Computed values

With DFT-PBEsol, we obtain for vacancy-ordered double perovskite rubidium chloroplatinate a calculated widest gap near the Fermi level of 1.798 eV and a calculated gap between filled and empty levels of 1.798 eV.
Experimentally, CoFe (Pm-3m) has an ordered moment of 2.9 μB (for Fe). With DFT-r2SCAN, we obtain for CoFe in R-3m a density of states within about 0.2 eV of the Fermi level of 0.782 states/eV per atom, a mean Fermi velocity of 3.526 10⁵ m/s, a spin polarisation near the Fermi level of -66.63 % and a largest spin moment on one atom of 2.910 μB.
With MACE-MPA-0 (machine-learned potential), we obtain for RbLuOS in R3m an elastic constant C44 of 28.59 GPa.
Calculations on a neutral Ni vacancy in NiCu2 in Immm (27-atom cell, Cu-rich) with DFT (LDA) (remark: doubtful: it includes the strain energy of another functional's geometry) yield a formation energy of 1.4 eV.
Calculations on the (110) surface of indium monoantimonide-I (14.1 Å slab) with PET-OMAD-S (machine-learned potential) yield a surface energy of 0.4 J/m2.
Calculations on the (110) surface of Zr2CO in P4/mmm (9.2 Å film) with DFT-r2SCAN yield a density of states within about 0.2 eV of the Fermi level of 0.391 states/eV per atom.
With MACE-MPA-0 (machine-learned potential), we obtain for the (010) surface of NiCuAl in Cm (5.5 Å slab) a surface energy of 1.6 J/m2.
Calculations on CdAl2O4 (cadmium aluminum oxide) in Cmcm with SevenNet-0 (machine-learned potential) yield a shear modulus (Hill average) of 60.70 GPa, a Young's modulus (Hill average) of 163.9 GPa, a highest zone-centre vibration of the computed cell of 690.5 cm⁻¹, a Poisson's ratio (Hill average) of 0.350, a longitudinal speed of sound in a polycrystal of 6.864 km/s and a transverse speed of sound in a polycrystal of 3.298 km/s.
With DFT-PBE, we obtain for the (110) surface of bcc columbium (9.3 Å slab) a density of states within about 0.2 eV of the Fermi level of 1.338 states/eV per atom.
With optB88-vdW, we obtain for a neutral Ti-on-Hf antisite defect (Ti_Hf) in HfZrTiN3 in P3m1 (24-atom supercell) a density of states within about 0.4 eV of the Fermi level of 0.380 states/eV per atom.
Calculations on neutral interstitial Cd (Cd_i) in cubic cadmium(II) telluride (tellurium-rich, 32 atoms/cell) with DFT-PBEsol yield a formation energy of 2.5 eV.
Calculations on the (001) surface of rutile germanium(IV) oxide in P4_2/mnm (7.3 Å slab) with DFT-PBE yield a surface energy of 2.0 J/m2.
With AM05, we obtain for Nb at the Ti position (Nb_Ti) (site 1 of 3) in Ti5Al2C3 MAX phase (x_Nb = 20%) a density of states within about 0.4 eV of the Fermi level of 0.370 states/eV per atom.
With PET-OMat-S (machine-learned potential), we obtain for Mg2SnSiN4 in Pc a formation energy of -0.8 eV/atom.
With DFT-PBEsol, we obtain for Sc at the Nb position (Sc_Nb) in NbMoCo4 in F-43m (1 of 4 replaced) a density of states within about 0.4 eV of the Fermi level of 1.630 states/eV per atom, a spin polarisation near the Fermi level of -0.59 %, a net spin moment of the cell of 0.488 μB and a largest spin moment on one atom of 0.033 μB.
With DFT-PBEsol, we obtain for the (100) surface of Re2RuPtSi2 in Pmn2_1 (7.9 Å slab) a work function of 5.1 eV.
Calculations on the (010) surface of ZrGeO4 (zirconium orthogermanate) in Cmmm (16.7 Å slab) with DFT-r2SCAN yield an ionization energy of 7.4 eV.
Calculations on a sheet of 6R-TaS2 in R3m (2 layers) with rev-vdW-DF2 yield a density of states within about 0.2 eV of the Fermi level of 0.613 states/eV per atom.
With r2SCAN+D3(BJ), we obtain for a 2D sheet of Sb3GaSeS3Te2 (remark: doubtful: it includes the strain energy of another functional's geometry) an energy of mixing from Sb3GaSe4Te2 and Sb3GaS4Te2 as such sheets of 13.12 meV/atom.
With DFT-PBE, we obtain for a neutral Ge-on-Si antisite in MoGeSi in I4mm (27-atom cell) a density of states within about 0.4 eV of the Fermi level of 0.197 states/eV per atom.
With MACE-MPA-0 (machine-learned potential), we obtain for Cd2Bi2S4IBr in Cm a bulk modulus of 24 GPa.
With DFT (LDA), we obtain for Mo4S3Se2Te3 in P3m1 (remark: doubtful: it includes the strain energy of another functional's geometry) a formation energy of -0.6 eV/atom.
In the lab, ZnS (F-43m) shows a band gap of 3.6 eV (sphalerite, at Γ). Calculations on zinc-blende ZnS with PBE0@PBE yield a calculated band gap of 4.2 eV.
Calculations on the (100) surface of bismite (bismuth sesquioxide) (10.8 Å slab) with PBE+D3 (remark: doubtful: it includes the strain energy of another functional's geometry) yield a surface energy of 0.7 J/m2.
With DFT-PBEsol, we obtain for Al2In3P3Sb2 in Cm a formation energy of -0.2 eV/atom.
Calculations on a (110) film of BeAlB (about 9 Å thick, with Tl for the outermost Al) with DFT-PBE yield a work function of 4.4 eV.
Calculations on the (010) surface of CdHg2Te3 in Imm2 (6.9 Å film) with DFT-PBEsol yield an electron affinity of 4.1 eV.
With PET-MAD-S 1.6 (machine-learned potential), we obtain for CsRbSBr3I3 in R3m an elastic Debye temperature of 114.8 K.
With PBE+D3(BJ), we obtain for a 2D sheet of BiSbTe3 in Cm (1 layer thick) a mean distance to the nearest neighbour of 3.036 Å, a height between the outermost atoms of 7.550 Å, a lattice constant a of 4.289 Å and a lattice constant b of 22.34 Å.
Calculations on Ge at the B position (Ge_B) in CdB2ZrO6 in R-3 (1 of 8 replaced) with DFT-PBE yield a lattice constant a of 5.025 Å, a lattice constant c of 15.95 Å, a mean distance from the doped site to its 3 nearest neighbours of 1.810 Å and a change in volume per atom of 2.418 %.
With TPSS, we obtain for Si at the Sb position (Si_Sb) (site 2 of 2) in PtBiSb in R3 (1 of 8 replaced) (remark: doubtful: it includes the strain energy of another functional's geometry) a substitution energy of 0.4 eV.
With DFT-r2SCAN, we obtain for the (110) surface of MnCoPd2 in Pmmm (8.9 Å slab) (remark: doubtful: it includes the strain energy of another functional's geometry) a surface energy of 1.4 J/m2.